crystal; symmetry; case; theory; formation energy [eV/atom]
Ti3Co5; Cmmm; no spin; r2SCAN; -0.19